Simulation summary

compound	symmetry	system	method	result
CSi7	#146	+1.6% biaxial strain in (0001), no Poisson relaxation	GFN1-xTB (tight binding)	density of states within about 0.2 eV of the Fermi level 0.113 states/eV per atom; energy relative to the unstrained cell 5.208 meV/atom; mean in-plane stress, positive in tension 2.882 GPa
ordered Ge0.75Si0.25O2	#148	biaxially strained by -3% in the (10-10) plane	LDA	volume 7.9 Å³ per atom
ordered W0.5Mo0.5Se2	-	atomically thin sheet, fixed WMoS4 cell	SCAN	ionization potential 5.22 eV
HgCd2MgS4	#1	ordering with P1 symmetry, 67% of pairs unlike	PBEsol	density 4.921 g/cm³; mean distance to the nearest neighbour 2.488 Å; lattice constant a 7.850 Å; lattice constant b 8.193 Å; lattice constant c 9.768 Å